Calculations on a Zn atom (with a share of the trapped electrons; neighbours O at 1.94, 2.11 and 2.11 Å; nearest metal In at 2.57 Å; 3.01 Å from the defect) at interstitial H (charge -1; as a hydroxyl; nearest metals Ga at 2.4 Å, Zn at 2.5 Å, Ga at 2.7 Å, In at 2.9 Å and Zn at 3.0 Å) in underdense amorphous InGaZnO₄ of density 5.53 g/cm³ with HSE06 ΔSCF on r²SCAN geometries (remark: not checked against measurements; a learned potential made the glass; metals trap two of the electrons, and in HSE06 such forms are almost never as stable as charge +1; includes a lasting rearrangement of the glass; without the cell's charged background, about 0.2 eV higher per unit of positive charge) yield a core-level Zn 2p binding-energy shift (relative to its element's mean in the defect-free film) of -0.28 eV.